First-principles data

| Formula | Space group | Case | Functional | Density of states within about 0.2 eV of the Fermi level [states/eV per atom] |
|---|---|---|---|---|
| CuZn2Al | Pmmn | (100) surface, 4.3 Å film | LDA | 0.349 |